First-principles data

GGA-PBEsol gives Pt$_2$NiAgTi$_8$ [P2/m, No. 10] a mean distance from the Ti site to its 12 nearest neighbours of 2.794 Å.